compound, space group, case, theory, remark, result
Pt2Mg4YSr, #38, -2% uniaxial strain along [100], MACE-MPA-0 (machine-learned potential), -, E(ε) − E(0) 1.427 meV/atom; uniaxial normal stress (compression negative) -0.992 GPa
CuCo5, #10, "+3% biaxial strain in the (010) plane, other dimensions held", PBEsol, doubtful, E(ε) − E(0) 27.89 meV/atom
PuAl3, Pm-3m, +4.5% biaxial strain in the (001) plane, PBEsol, doubtful, E(ε) − E(0) 37.24 meV/atom
Au4Ti, #62, +1.5% biaxial strain in the (001) plane, PBEsol, doubtful, E(ε) − E(0) 6.300 meV/atom
Hf2SSe3, #156, -2% biaxial strain in the (0001) plane, PET-OMat-S+D3(BJ) (machine-learned potential), -, E(ε) − E(0) 8.335 meV/atom; average in-plane stress (tensile positive) -2.850 GPa
AlGa6La, #123, +2% uniaxial strain along [110], PET-OMat-S (machine-learned potential), -, E(ε) − E(0) 0.675 meV/atom; uniaxial normal stress (compression negative) 0.506 GPa
Sc4CdCu2Zn, R-3m, +0.75% biaxial strain in the (0001) plane, PET-OMat-S (machine-learned potential), -, E(ε) − E(0) 1.005 meV/atom; average in-plane stress (tensile positive) 1.126 GPa
Ni5PtFeMn, #38, +3% uniaxial strain along [100], PET-OMat-S (machine-learned potential), -, E(ε) − E(0) 5.061 meV/atom; uniaxial normal stress (compression negative) 4.678 GPa
RuNiSrGe2, #119, +0.8% biaxial strain in the (100) plane, PET-OMat-S (machine-learned potential), -, E(ε) − E(0) 0.985 meV/atom; average in-plane stress (tensile positive) 1.017 GPa
ZnCaSr4, #123, -3.6% biaxial strain in the (001) plane, PET-MAD-S 1.6 (machine-learned potential), -, E(ε) − E(0) 10.04 meV/atom; average in-plane stress (tensile positive) -1.054 GPa
Lu6Se5, C2/m, "+1.6% biaxial strain in the (001) plane, other dimensions held", r2SCAN, doubtful, E(ε) − E(0) 6.298 meV/atom
WHf4N4, #87, +1.2% biaxial strain in the (100) plane, r2SCAN, doubtful, E(ε) − E(0) 5.557 meV/atom